Computed values

| formula | system | functional | remark | result |
|---|---|---|---|---|
| baddeleyite-type HfO$_2$ | hafnium-site barium complexed with oxygen-site nitrogen, lowest-energy configuration for each charge state | hybrid DFT (HSE06) | not checked against measurements | relaxation volume (charge -1, Fermi level at the valence band top) 19.3 Å³; relaxation volume (charge -1, Fermi level at the conduction band bottom) 19.2 Å³; slope of the formation energy with tensile biaxial strain in the (001) plane (charge -1, Fermi level at the valence band top) -339 meV/%; slope of the formation energy with tensile strain under uniaxial stress along [100] (charge -1, Fermi level at the valence band top) -96 meV/% |
| Si(SiH$_3$)F$_2$-H + F⁻ + NH$_4$⁺ (aq), Si-H bond cleavage (Si cluster) | 3 additional explicit water molecules, 1 M preassociated etchant, associative pathway | LC-ωPBE-D3(BJ)/SMD//B3LYP-D4 | this method missed its lab check | Gibbs energy of the reactant complex relative to the separated reactants (25 °C) 28.4 kJ/mol; Gibbs energy of the first transition state relative to the separated reactants (Si-F forms and Si-O forms, 25 °C) 58.4 kJ/mol; Gibbs energy of the intermediate relative to the separated reactants (adduct, 25 °C) 17.5 kJ/mol; Gibbs energy of the second transition state relative to the separated reactants (Si-H breaks and 3 H transfers, 25 °C) 71.5 kJ/mol; Gibbs energy of the product complex relative to the separated reactants (25 °C) -101.7 kJ/mol |